Computed values

[r2SCAN ΔSCF on r2SCAN+rVV10 geometries] clean Cu(111) surface, N atom (in C4H12N2Ti; bonded to 2 C and Ti; one of 2 alike) of the adsorbed product of the step Ti(NMe2)3* → Ti(NMe2)2* + NMe2* (earlier: Ti(NMe2)4 dissociates at its bond to NMe2), adsorbed at an areal density of 1.14/nm² (remark: not checked against measurements; the product may have lower forms; the hole is probably overscreened in this small cell): N 1s binding energy shift with respect to N bound to 2 C and one Ti in gas-phase TDMAT (work function of the adsorbate-free surface added) = 0.09 eV, final-state (screening) part of the N 1s shift (relative to N bonded to 2 C and Ti in gaseous Ti(NMe2)4, after adding the adsorbate-free surface's work function) = -2.09 eV
[r2SCAN ΔSCF on HSE06 geometries] pseudomorphic Al0.25Ga0.75N on GaN(0001), N atom (bonded to 4 Ga at 1.88 to 1.98 Å; 3.2 Å from the defect's centre; 1.6 Å into the GaN from the interface at the Ga face (0001) of GaN) at an N vacancy with added F (charge +2; 1.6 Å into the GaN from the interface at the Ga face (0001) of GaN) in a stack (remark: atoms' shifts narrowly missed their lab check; one small model of the interface; the alloy is an ordered stand-in): N 1s BE shift (reference: mean line position inside defect-free GaN) = 0.93 eV